Computed values

Task: estimate the r2SCAN result for Y3Ru2Tl (P4/mmm, No. 123).
Answer: plasma frequency 5.20 eV, rms Fermi velocity 6.79 ×10⁵ m/s, resistivity times mean free path 12.9 ×10⁻¹⁶ Ω m², lowest plasma frequency 5.13 eV, highest plasma frequency 5.32 eV and resistivity times mean free path along best axis 12.6 ×10⁻¹⁶ Ω m²

Q: What does r2SCAN+rVV10 give for K3MnPu2Se6 (C2/m, No. 12)?
A: The plasma frequency is 0.41 eV, the rms Fermi velocity is 0.91 ×10⁵ m/s, the resistivity times mean free path is 301 ×10⁻¹⁶ Ω m², the lowest plasma frequency is 0.10 eV, the highest plasma frequency is 0.63 eV and the resistivity times mean free path along best axis is 135 ×10⁻¹⁶ Ω m².

Task: estimate the r2SCAN result for TiNbCu2Ge4 (P4mm, No. 99).
Answer: plasma frequency 2.95 eV, rms Fermi velocity 5.01 ×10⁵ m/s, resistivity times mean free path 29.7 ×10⁻¹⁶ Ω m², lowest plasma frequency 1.59 eV, highest plasma frequency 3.43 eV and resistivity times mean free path along best axis 22.2 ×10⁻¹⁶ Ω m²

Q: What does r2SCAN give for V2W3Cr4 (P-3m1, No. 164)?
A: The plasma frequency is 4.18 eV, the rms Fermi velocity is 4.37 ×10⁵ m/s, the resistivity times mean free path is 14.3 ×10⁻¹⁶ Ω m², the lowest plasma frequency is 3.55 eV, the highest plasma frequency is 4.46 eV and the resistivity times mean free path along best axis is 12.7 ×10⁻¹⁶ Ω m².

Task: estimate the r2SCAN result for YSc4Rh2 (P21/m, No. 11).
Answer: plasma frequency 2.04 eV, rms Fermi velocity 1.93 ×10⁵ m/s, resistivity times mean free path 25.0 ×10⁻¹⁶ Ω m², lowest plasma frequency 1.86 eV, highest plasma frequency 2.26 eV and resistivity times mean free path along best axis 21.1 ×10⁻¹⁶ Ω m²

Q: What does r2SCAN give for C15 NpFe2 (Fd-3m)?
A: The plasma frequency is 2.93 eV, the rms Fermi velocity is 1.92 ×10⁵ m/s, the resistivity times mean free path is 14.2 ×10⁻¹⁶ Ω m² and the spin polarisation of current is 7 %.

Q: What does r2SCAN give for Fe2Rh9Ir (P4/mmm, No. 123)?
A: The plasma frequency is 4.45 eV, the rms Fermi velocity is 3.23 ×10⁵ m/s, the resistivity times mean free path is 8.90 ×10⁻¹⁶ Ω m², the lowest plasma frequency is 2.98 eV, the highest plasma frequency is 5.02 eV and the resistivity times mean free path along best axis is 7.17 ×10⁻¹⁶ Ω m².

Q: What does r2SCAN give for MgIrPtIn (F-43m)?
A: The plasma frequency is 5.57 eV, the rms Fermi velocity is 6.21 ×10⁵ m/s and the resistivity times mean free path is 12.5 ×10⁻¹⁶ Ω m².

Q: What does r2SCAN give for FeTi6N4 (Cmcm, No. 63)?
A: The plasma frequency is 3.23 eV, the rms Fermi velocity is 3.24 ×10⁵ m/s, the resistivity times mean free path is 16.2 ×10⁻¹⁶ Ω m², the lowest plasma frequency is 2.76 eV, the highest plasma frequency is 3.53 eV and the resistivity times mean free path along best axis is 14.0 ×10⁻¹⁶ Ω m².

Q: What does r2SCAN give for D022 TaGa3?
A: The plasma frequency is 2.33 eV, the rms Fermi velocity is 4.47 ×10⁵ m/s, the resistivity times mean free path is 45.6 ×10⁻¹⁶ Ω m², the lowest plasma frequency is 2.30 eV, the highest plasma frequency is 2.39 eV and the resistivity times mean free path along best axis is 39.6 ×10⁻¹⁶ Ω m².

Task: estimate the r2SCAN result for LaY3B24 (P4/mmm, No. 123).
Answer: plasma frequency 5.43 eV, rms Fermi velocity 9.87 ×10⁵ m/s, resistivity times mean free path 16.8 ×10⁻¹⁶ Ω m², lowest plasma frequency 5.09 eV, highest plasma frequency 5.60 eV and resistivity times mean free path along best axis 15.9 ×10⁻¹⁶ Ω m²

Q: What does r2SCAN give for Ba2Ag4Sn5 (Immm, No. 71)?
A: The plasma frequency is 3.99 eV, the rms Fermi velocity is 6.40 ×10⁵ m/s, the resistivity times mean free path is 22.0 ×10⁻¹⁶ Ω m², the lowest plasma frequency is 2.94 eV, the highest plasma frequency is 5.23 eV and the resistivity times mean free path along best axis is 14.8 ×10⁻¹⁶ Ω m².